Calculated properties

PET-OMAD-S (machine-learned potential) predicts that a ScVSi2(100) slab [Pmn21, #31] (5.4 Å film) has a surface energy σ of 1.72 J m⁻².
LDA gives an In2GaP3(100) slab [I-4m2, #119] (8.1 Å film) (remark: doubtful: it includes the strain energy of another functional's geometry) a surface energy σ of 0.82 J m⁻².
PET-MAD-S 1.6 (machine-learned potential) gives a TaVO5(010) slab [P21/m, #11] (5.6 Å film) a surface energy σ of 0.57 J m⁻².
PBE gives a MoCrC2(10-10) slab [P-3m1, #164] (4.9 Å film) (remark: doubtful: it includes the strain energy of another functional's geometry) a surface energy σ of 2.21 J m⁻².
PBE gives the (110) surface of MnZn [Pm-3m] (4.2 Å film) (remark: doubtful: it includes the strain energy of another functional's geometry) a surface energy σ of 1.45 J m⁻².
PET-MAD-S 1.6 (machine-learned potential) gives the (100) surface of TiZr [Pmmn] (9.2 Å film) a surface energy σ of 1.85 J m⁻².
MEAM (force field) gives the (111) surface of gamma′-Ni3Al [Pm-3m] (4.1 Å film) a surface energy σ of 1.65 J m⁻².
PBE gives a RhCo2(10-10) slab [P-3m1, #164] (11.3 Å film) a surface energy σ of 2.21 J m⁻².
PBE gives a HfZrO4(110) slab [I41/a, #88] (7.1 Å film) (remark: doubtful: it includes the strain energy of another functional's geometry) a surface energy σ of 1.02 J m⁻².
MACE-MPA-0 (machine-learned potential) gives a Ni2PI(100) slab [Pmn21, #31] (5.2 Å film) a surface energy σ of 0.20 J m⁻².
r2SCAN+rVV10 gives the (11-20) surface of K2PtC2 [P-3m1] (10.4 Å film) a surface energy σ of 0.48 J m⁻².
rev-vdW-DF2 predicts that a LaIrGe3(100) slab [I4mm, #107] (4.5 Å film) (remark: doubtful: it includes the strain energy of another functional's geometry) has a surface energy σ of 1.14 J m⁻².
MACE-MPA-0 (machine-learned potential) gives a CoNiSi4(101) slab [P4/mmm, #123] (9.2 Å film) a surface energy σ of 1.33 J m⁻².
PBE gives a NbMoCr2N2(110) slab [P4mm, #99] (8.5 Å film) (remark: doubtful) a surface energy σ of 1.82 J m⁻².
Experiment gives Al (fcc, Fm-3m) a mean surface energy of 1.169 J/m² (polycrystal, ultrasonic measurement). WC predicts that an Al(111) slab [Fm-3m, #225] (9.2 Å film) (remark: doubtful: it includes the strain energy of another functional's geometry) has a surface energy σ of 0.94 J m⁻².
PBEsol predicts that the (110) surface of FeCoNi [I4mm] (5.2 Å film) has a surface energy σ of 2.75 J m⁻².
LDA predicts that a TaNb3(110) slab [Fm-3m, #225] (11.6 Å film) (remark: doubtful: it includes the strain energy of another functional's geometry) has a surface energy σ of 2.47 J m⁻².
optB86b-vdW gives a WGeSi(100) slab [I4mm, #107] (8.1 Å film) (remark: doubtful: it includes the strain energy of another functional's geometry) a surface energy σ of 2.55 J m⁻².
PBEsol gives a Te11Se(001) slab [C2, #5] (5.9 Å film) a surface energy σ of 0.29 J m⁻².
PBEsol predicts that a Cu2O(111) slab [Pn-3m, #224] (9.8 Å film) has a surface energy σ of 0.91 J m⁻².
PET-OMat-S+D3(BJ) (machine-learned potential) gives the (11-20) surface of Zn5S2Te3 [R3m] (6.1 Å film) a surface energy σ of 0.44 J m⁻².
r2SCAN gives a SnSi2CGe2(11-20) slab [P3m1, #156] (7.6 Å film) a surface energy σ of 1.25 J m⁻².
PET-MAD-S 1.6 (machine-learned potential) gives the (11-20) surface of MgHgS2 [R3m] (4.1 Å film) a surface energy σ of 0.30 J m⁻².
SCAN gives a NaSbO2(110) slab [C2/c, #15] (9.2 Å film) (remark: doubtful: it includes the strain energy of another functional's geometry) a surface energy σ of 0.36 J m⁻².
As measured, Zr (α (hcp), P63/mmc) has a mean surface energy of 1.9 J/m². r2SCAN gives the (11-20) surface of α-Zr [P63/mmc] (4.8 Å film) (remark: doubtful: it includes the strain energy of another functional's geometry) a surface energy σ of 1.76 J m⁻².
PBEsol gives a NiAuSn2(10-10) slab [P-3m1, #164] (10.8 Å film) (remark: doubtful: it includes the strain energy of another functional's geometry) a surface energy σ of 0.97 J m⁻².
PBEsol predicts that a zinc-blende CdSe(110) slab [F-43m, #216] (8.6 Å film) has a surface energy σ of 0.34 J m⁻².
PBE gives the (110) surface of B2 NiAl [Pm-3m] (10.1 Å film) a surface energy σ of 1.71 J m⁻².
PBEsol gives a CoNiSi2(110) slab [Pmc21, #26] (8.2 Å film) a surface energy σ of 2.04 J m⁻².
PET-OMAD-S (machine-learned potential) gives a layered perovskite LiLaTiO4(100) slab (3.8 Å film) a surface energy σ of 0.67 J m⁻².
PET-OMat-S (machine-learned potential) predicts that a HfTa2C3(001) slab [Immm, #71] (4.8 Å film) has a surface energy σ of 3.52 J m⁻².
PBEsol gives an Al5PAs4(11-20) slab [R3m, #160] (8.0 Å film) a surface energy σ of 0.82 J m⁻².